{"formula": "HfZrAg", "sg": "Immm", "xc": "DFT-PBEsol", "average volume per atom [Å^3/atom]": 20.2}